columbite-type ZnV2O6 / r2SCAN+U with the gap of HSE06, with independent particles / extinction coefficient k of the film at 193 nm: 1.41 / optical constant n of the film at a wavelength of 193 nm: 1.98
Ti4C3 in C2/m / r2SCAN meta-GGA / calculated density: 4.65 g cm⁻³ / formation energy with respect to competing phases: 11 meV atom⁻¹ / E_coh: 6.88 eV atom⁻¹ / electronic DOS g(E_F): 0.37 per eV per atom
MnV5O12 in P1 / r2SCAN+U / net spin moment: 0.44 Bohr magnetons per atom
Ag2Hg5GeS8 in I-4m2 / r2SCAN+rVV10 / net spin moment: 0.00 Bohr magnetons per atom
delafossite CuTaN2 / r2SCAN meta-GGA / calculated density: 9.15 g cm⁻³ / formation energy with respect to competing phases: 149 meV atom⁻¹ / E_coh: 6.06 eV atom⁻¹
K3InP2 in Ibam / HSE06 hybrid DFT / theoretical E_g (direct): 1.53 eV / theoretical SOC-corrected band gap: 1.51 eV / calculated density: 2.57 g cm⁻³ / formation energy with respect to competing phases: -28 meV atom⁻¹ [measured: density 2.58 g/cm³ (orthorhombic, X-ray density)]
TaV3O6 in R3 / r2SCAN+U+rVV10 / calculated density: 6.65 g cm⁻³ / formation energy with respect to competing phases: -16 meV atom⁻¹
CoTa2O6 in P42/mnm / r2SCAN+U / min. optical phonon freq. (Γ point): 32 1/cm
NaCuO2 in Pnma / r2SCAN+U / calculated density: 4.38 g cm⁻³ / formation energy with respect to competing phases: 15 meV atom⁻¹
Zn4Ta2O9 in P-3c1 / r2SCAN meta-GGA / V/N: 10.9 Å³ per atom
MgTiN2 in I-42d / r2SCAN+rVV10 / bulk modulus B_0: 153 GPa
Hg2Se3S in P21 / r2SCAN+rVV10 / net spin moment: 0.00 Bohr magnetons per atom
MgHf2N3 in C2/m / r2SCAN meta-GGA / V/N: 11.2 Å³ per atom
Ba2CdTe4(2 1 2) surface in Pc / r2SCAN+rVV10 / surface energy per unit area: 0.49 J/m2
CsCl2F in Pnma / r2SCAN meta-GGA / shear modulus: 3 GPa / modulus of elasticity in tension: 10 GPa
rhombohedral BiAlO3 in R3c / r2SCANh / theoretical E_g (direct): 4.21 eV / theoretical SOC-corrected band gap: 3.78 eV / calculated density: 8.53 g cm⁻³ / formation energy with respect to competing phases: 59 meV atom⁻¹ [measured: density 8.201 g/cm³ (perovskite, from unit-cell volume)]
Fe2Co3NiAlSi in R3m / r2SCAN meta-GGA / theoretical bandgap: 0.00 eV
Cu2Ta4O11 in Cc / r2SCAN+U / calculated density: 8.15 g cm⁻³ / formation energy with respect to competing phases: 46 meV atom⁻¹
MgAu2O4 in P21/c / r2SCAN meta-GGA / V/N: 12.2 Å³ per atom
LuMgFeO4 in R3m / r2SCAN+U / shear modulus: 70 GPa / modulus of elasticity in tension: 183 GPa
D019 Co3Pt(20-21) surface / r2SCAN meta-GGA / surface energy per unit area: 2.33 J/m2
Os5Al3(0 0 1) surface in P4/mmm / r2SCAN meta-GGA / work function Φ: 3.79 eV
Cs2MgSnTe4 in C2/c / r2SCAN+rVV10 / net spin moment: 0.00 Bohr magnetons per atom
Re2SiO6 in P-31m, temperature: 300 / HSE06 hybrid DFT / phonon thermal conductivity along c at 300 K from Boltzmann transport calculations with the HSE06 hybrid functional: 58.43 W/mK
BiAuO2 in P212121 / r2SCAN meta-GGA / V/N: 17.3 Å³ per atom
CuHg2AlTe4 in I-42m, temperature: 600, bands: hse06, carriers: electrons, doping: 19 / AMSET without the carriers' screening of phonons (r2SCAN's bands fitted to HSE06's, with spin-orbit coupling) / μ_n at 600 K from AMSET: 332 cm²/Vs / AMSET electron mobility along the second-best axis at 600 K: 353 cm²/Vs / polar optical phonon (POP) fraction of intrinsic electron scattering at 600 K: 96 % / Fröhlich scattering rate for electrons in the pristine material at 600 K: 53.4 per ps / AMSET-calculated mobility at 600 K for an electron concentration of 10¹⁹ cm⁻³: 226 cm²/Vs / AMSET n-type conductivity at 600 K for n = 10¹⁹ cm⁻³: 363 S/cm
MnTa2O6 in P42/mnm / HSE06, on the structure from r2SCAN+U / high-frequency dielectric constant: 4.80
Ti3O4F in Immm / r2SCAN meta-GGA (remark: the magnetic order is undecided) / maximum magnetic moment on an individual atom: 0.37 Bohr magnetons / J_s: 0.12 T / absolute spin polarisation at the Fermi level: 13 % / E(lowest non-FM order) − E(FM): 0.0 meV per magnetic atom
Lu6Cr3Th11O40 in P-42m / r2SCAN meta-GGA / bulk modulus B_0: 175 GPa
Cu3Pt6SiB3S14 in P2221 / DFT (PBEsol) / V/N: 16.5 Å³ per atom
IrTaO4 in P-421m / HSE06 hybrid DFT / theoretical E_g (direct): 2.74 eV
LiAlC in F-43m / r2SCAN meta-GGA / calculated density: 2.60 g cm⁻³ / formation energy with respect to competing phases: 30 meV atom⁻¹ / E_coh: 4.46 eV atom⁻¹